DFT results

Q: What does r2SCAN+rVV10//rev-vdW-DF2 give for CH2C(O)O/Ru(0001) (remark: the same calculation in rev-vdW-DF2 missed its lab check)?
A: The formation energy w.r.t. CH4(g) + H2O(g) + H2(g) is 1.68 eV.